DFT results

Task: estimate the DFT (PBEsol) result for BiSnCsBr6 in P312.
Answer: energy of formation -1.15 eV per atom

Q: What does hybrid DFT (HSE06) give for ZrHfZn2N4 in P2/m?
A: The energy of formation is -0.94 eV per atom.

Task: estimate the DFT (PBEsol) result for Al3Pd4La2Si in P-4m2.
Answer: energy of formation -0.87 eV per atom

Task: estimate the hybrid DFT (HSE06) result for BaSrCdLaTe4 in P2/m.
Answer: energy of formation -1.49 eV per atom

Q: What does hybrid DFT (HSE06) give for MoSnS2Se2 in P-3m1 (remark: doubtful: it includes the strain energy of another functional's geometry)?
A: The energy of formation is -0.34 eV per atom.

Q: What does DFT (r2SCAN) give for CoLiC2O6 in R-3?
A: The energy of formation is -1.59 eV per atom.

Q: What does DFT (PBEsol) give for Rb4Te3Se in Pm?
A: The energy of formation is -0.82 eV per atom.

Task: estimate the DFT (r2SCAN) result for NaLiMoO4 in I-4.
Answer: energy of formation -2.26 eV per atom

Task: estimate the LAK result for Nb2TaIrO8 in Imm2 (remark: doubtful: it includes the strain energy of another functional's geometry).
Answer: energy of formation -2.41 eV per atom

Task: estimate the PBE+U result for GaMnNd2O6 in P21/c.
Answer: energy of formation -3.00 eV per atom

Q: What does DFT (PBEsol) give for Al4Co2Fe in I4/mmm?
A: The energy of formation is -0.45 eV per atom.

Task: estimate the hybrid DFT (HSE06) result for Ti2BaO5 in C2/m (remark: doubtful: it includes the strain energy of another functional's geometry).
Answer: energy of formation -3.28 eV per atom